DFT results

Y3Ru2In (space group P4/mmm) by PET-OMat-S (machine-learned potential) -> cell volume per atom 22.2 A^3/atom
Pd11Au4In9 (space group #65) by DFT (PBEsol) -> near-Fermi-level density of states (DOS, window half-width ≈ 0.4 eV) 0.365 states/eV per atom
Zr6SnBi2 (space group P-62m), (10-10) surface, 6.7 Å film by SOGGA -> near-Fermi-level density of states (DOS, window half-width ≈ 0.2 eV) 1.369 states/eV per atom
Nb8As3P5 (space group #35), neutral Nb vacancy (site 3 of 5), supercell size: 32 atoms, reference: pure elements by HSE06 hybrid DFT (remark: doubtful: it includes the strain energy of another functional's geometry) -> formation enthalpy 5.31 eV